According to DFT (PBEsol), rhombohedral HgIn (R-3m, no. 166) (cell and coordinates from the r²SCAN meta-GGA) has a Fermi velocity averaged over the Fermi surface of 14.1 ×10⁵ m/s.
At the LC-ωPBE-D3(BJ)/SMD//B3LYP-D4 level, the aqueous cleavage of the Si-F bond of Si(OSiH3)3-F (a cluster model of fluorinated SiO2) by H3PO4 (explicit solvation by 3 further H2O, 1 mol dm⁻³ etchant, by an associative mechanism) (remark: this method missed its lab check; the change with temperature is unreliable) shows a log10 of the reaction rate per bond in 1/s from the Eyring equation at 80 °C with 1 M etchant of 0.4 and a log10 of the reaction rate per bond in 1/s from the Eyring equation at 160 °C with 1 M etchant of 0.4.
At the r²SCAN+rVV10 level, the ligand transfer F* + SiCl3(CH3) → Cl* + SiFCl2(CH3), which hands Cl to a top Al atom (originally bonded to 6 F) on 6-fold site of α-AlF3(01-12) (1.92 nm² supercell) (remark: not checked against measurements) shows a pre-reaction adsorption energy, negative for a bound state of -0.86 eV, a reaction energy from the separated reactants to the separated products of -0.17 eV, a reaction energy from the separated reactants to the adsorbed products, before desorption of -1.46 eV and an energy change on desorption of the gaseous product of 1.29 eV.
At the detailed balance with unit sticking on RPBE//rev-vdW-DF2 level, Al(C2H5)F2 adsorbed on Al/Ni-terminated NiAl(110) (remark: the same calculation in rev-vdW-DF2 missed its lab check on binding energies) shows a log10 k_des (s⁻¹) at 200 °C of 8.4, a log10 k_des (s⁻¹) at 300 °C of 10.0 and a log10 k_des (s⁻¹) at 400 °C of 11.1.
At the HSE06-D3(BJ)//r²SCAN+rVV10 level, the reaction O-Hf(C5H5)(NMe2)2* + OH → O-Hf(C5H5)(NMe2)(NMeCH2)* + H2O (hydrogen abstraction by a radical; following O-H* + HfCp(NMe2)3 → O-Hf(C5H5)(NMe2)2* + HNMe2; the grafted Hf is bonded to one O of the surface) on α-cristobalite SiO2(101) with 4.9 single silanols per nm² (1.63 nm² cell) (remark: not checked against measurements) shows a reaction energy from separated reactants to separated products of -1.19 eV and a reaction energy at the most stable site found, from separated reactants to separated products of -1.24 eV.
According to transition-state theory on ωB97M-V//r²SCAN+rVV10, butanethiol adsorbed on Si(100)-(2×1), with one H on each dimer atom (1.18 nm² cell, gas at 10 Pa) (remark: not checked against measurements) has a log₁₀ of the equilibrium fractional surface coverage of the undissociated molecule at 250 °C, reactions excluded of -8.7.
At the DFT (r2SCAN) level, an O atom (bonded to 2 In and 2 Ga; 2.60 Å from the defect) at an O vacancy (charge 0; the missing O was bonded to 2 Ga and 1 Zn; nearest metals Zn at 1.5 Å, Ga at 1.6 Å, Ga at 2.3 Å, Ga at 2.5 Å and Ga at 3.4 Å) in amorphous mixed oxide of indium, gallium and zinc in the atomic proportions 2:1:1 (remark: such values missed their lab check; a learned potential made the glass) shows a ¹⁷O quadrupole coupling C_Q (eQV_zz/h) of -2.11 MHz and a η (EFG) of 0.81.
At the optB88-vdW//rev-vdW-DF2 level, Ir(EtCp)(cod) adsorbed on Ir(111) precovered with 5.6 NH per nm² (1.61 nm² cell, cod: 1,5-cyclooctadiene) (remark: the same calculation in rev-vdW-DF2 missed its lab check on clean surfaces; the layer has a lower arrangement that the search missed; the search may have missed a lower arrangement of the layer; it binds differently on the clean surface) shows a change in adsorbate binding energy from the clean surface (positive = weakened, negative = strengthened) of 0.09 eV.
At the a collision-limit estimate on PBE0-D3(BJ) level, the gas-phase reaction SnH2(NMe3) → SnH2 + NMe3 (remark: not checked against measurements) shows a log10 k∞ (s⁻¹), upper bound, 200 °C of 6.1, a log10 k∞ (s⁻¹), upper bound, 300 °C of 8.0 and a log10 k∞ (s⁻¹), upper bound, 400 °C of 9.3.
At the ωB97M-V/SMD//B3LYP-D4 level, hydrolytic Si–Cl bond cleavage by aqueous acid (H3O⁺) in the SiH(SiH3)2–Cl cluster model of halogen-etched Si (direct mechanism with no adduct intermediate, 3 additional explicit waters, etchant concentration 1 mol/L) (remark: this method missed its lab check; probably too high, as the hydronium must stay beside the bond) shows a gas-phase electronic term ΔE‡_gas of the Gibbs energy of activation at 25 °C of 91.8 kJ mol⁻¹, a continuum solvation contribution to ΔG‡ at 25 °C of -66.4 kJ mol⁻¹, a contribution of the zero-point energy change to the free energy of activation at 25 °C of 15.2 kJ mol⁻¹, a thermal enthalpy component of the free energy barrier at 25 °C of -4.4 kJ mol⁻¹ and a -TΔS term in the Gibbs free energy barrier at 25 °C of 63.2 kJ mol⁻¹.
At the r²SCAN+rVV10 on r²SCAN geometries level, an extra Al atom in amorphous SnO2 (charge +3, Fermi level at mid-gap, mean over cells' lowest sites) (remark: not checked against measurements; a learned potential made the glass) shows a solution energy with respect to elemental bulk Al of -8.02 eV and a solution energy relative to an isolated Al atom of -11.76 eV.
At the rev-vdW-DF2 level, a 4-layer stack of H-MoTe2 in AbA BcB CaC AcA stacking (stacking sequence read from the bottom up, capital letters denote anions) (remark: not checked against measurements) shows an Ev vs. top-surface vacuum level of -5.010 eV and a CBM vs. vacuum (top surface) of -4.199 eV.